First-principles data

HSE06 on r2SCAN geometries run on amorphous InGaZnO4 of low density (4.75 g/cm³), O atom (bonded to 1 In and 3 Zn; 3.02 Å from the defect) at an O vacancy holding one H (charge -1; as H on metal; the missing O was bonded to 1 Ga and 2 Zn; nearest metals Ga at 1.8 Å, Zn at 2.3 Å, Zn at 2.7 Å, In at 3.1 Å and Ga at 3.8 Å) (remark: such values missed their lab check; a learned potential made the glass; metals trap two of the electrons, and in HSE06 such forms are almost never as stable as charge +1) finished: quadrupole coupling C_Q of ¹⁷O = -2.15 MHz